First-principles data

Task: estimate the MACE-MPA-0 (machine-learned potential) result for Hf3NbN4 in P-6m2.
Answer: enthalpy of formation -1.62 eV atom⁻¹

Task: estimate the HSE06 result for LaAcAg2Se4 in P2/m.
Answer: enthalpy of formation -1.44 eV atom⁻¹

Q: What does r2SCAN+SOC give for InZn2Y3 in P4/mmm?
A: The enthalpy of formation is -0.49 eV atom⁻¹.

Task: estimate the LDA result for BaMn2Bi2 in P-3m1 (remark: not the ground state; doubtful: it includes the strain energy of another functional's geometry).
Answer: enthalpy of formation 0.32 eV atom⁻¹

Q: What does rVV10 give for ordered GeTe1.5Se0.5 in Cm?
A: The enthalpy of formation is 0.01 eV atom⁻¹.

Q: What does PBEsol give for Al3Au2CuTi2Hf in Amm2?
A: The enthalpy of formation is -0.45 eV atom⁻¹.

Task: estimate the SCAN+rVV10 result for AuKCsAs in Ama2.
Answer: enthalpy of formation -0.63 eV atom⁻¹

Task: estimate the r²SCAN result for Hf2Ru3Sn in P-3m1.
Answer: enthalpy of formation -0.75 eV atom⁻¹

Q: What does r²SCAN give for NbWGe in P-62m?
A: The enthalpy of formation is -0.21 eV atom⁻¹.

Task: estimate the r²SCAN result for TaPd5 in C2/m.
Answer: enthalpy of formation -0.40 eV atom⁻¹

Q: What does r²SCAN give for SnP2 in Pa-3?
A: The enthalpy of formation is -0.04 eV atom⁻¹.

Q: What does HSE06 give for Ba2ZrSnO6 in Fm-3m?
A: The enthalpy of formation is -2.86 eV atom⁻¹.

Q: What does TPSS give for Sc2GeS in R-3m (remark: doubtful: it includes the strain energy of another functional's geometry)?
A: The enthalpy of formation is -1.42 eV atom⁻¹.

Task: estimate the SevenNet-l3i5 (machine-learned potential) result for ordered MgZr0.5Ti0.5O3 in C2/m.
Answer: enthalpy of formation -2.87 eV atom⁻¹

Q: What does r2SCAN+rVV10 give for LuHBrI in P63mc?
A: The enthalpy of formation is -1.65 eV atom⁻¹.

Task: estimate the HSE06 result for Al5InSbAs5 in Cm.
Answer: enthalpy of formation -0.26 eV atom⁻¹